Q: What does r²SCAN give for HgAg2SiS4 (space group #31) (-1.5% biaxial strain in the (001) plane)?
A: The theoretical lowest direct bandgap is 0.928 eV.